ordered Rb0.5Na0.5AlSe2 (space group I422) by r²SCAN+rVV10 -> density 3.92 g/cm³, energy above competing phases 50 meV/atom, cohesive energy 3.77 eV/atom